Simulation summary

hexagonal diamond (carbon) by hybrid DFT (HSE06) -> calculated band gap 4.64 eV [experiment: C (diamond, Fd-3m): band gap = 5.33 eV]
Ge2Si3 (space group Cm, #8), -3% (010) biaxial strain by DFT (PBEsol) (remark: doubtful) -> energy relative to the unstrained cell 22.97 meV/atom
CrFe3O6 (space group R3, #146), +2% (0001) biaxial strain by DFT (PBE) -> largest spin moment on one atom 3.505 μB, mean in-plane stress, positive in tension 6.460 GPa
YAl2N3 (space group P-3m1, #164), at the lattice parameters of YSc2N3 by DFT (PBEsol) -> mean distance to the nearest neighbour 2.269 Å, mean distance from the Al site to its 6 nearest neighbours 2.245 Å